thortveitite-type Y2Si2O7 was studied in GW (G₀W₀@r²SCAN), where its theoretical maximum gap around the Fermi energy equals 7.010 eV and its theoretical electronic gap between occupied and empty levels equals 7.010 eV.
A (0001)-oriented slab of Ca4Pt2Pd (thickness: approx. 8 Å, indexing: ordered cell, substitution: Sr for outermost Ca) was studied in PBEsol, where its average nearest-neighbor distance equals 2.974 Å, its height difference Δz between the highest and lowest atoms equals 6.449 Å and its minimum distance d_min from a substitution site to any atom in the rest of the slab equals 3.101 Å.
Within r²SCAN+SOC, a neutral silver vacancy in orthorhombic Au3Ag in Cmmm, no. 65 (simulation box of 32 atoms) is found to have a density of electronic states g(E) within roughly 0.4 eV on either side of the Fermi level of 0.277 states/eV per atom.
Within HSE06, trigonal Ru2RhAl3 in P-3m1, no. 164 (remark: doubtful: it includes the strain energy of another functional's geometry) is found to have a formation energy of -1.06 eV atom⁻¹.
the monoclinic Ba2CaIn2Sb4(010) surface in C2/m, no. 12 (film thickness 7.7 Å) was studied in r²SCAN, where its work function φ equals 3.59 eV.
Within SCAN, a neutral iodine interstitial in trigonal HfI3 in P-31m, no. 162 (24-atom supercell, I-rich conditions) (remark: doubtful: it includes the strain energy of another functional's geometry) is found to have a formation energy E_f of 0.90 eV.
A neutral fluorine interstitial defect in cubic MnZnFe4O8 in F-43m, no. 216 (28-atom supercell, referenced to the pure elements) was studied in PBEsol, where its formation energy E_f equals -0.57 eV.
Within MACE-MPA-0 (machine-learned potential), LaPd2Hg2 in Fmmm is found to have an atomic volume of 23.1 Å^3/atom.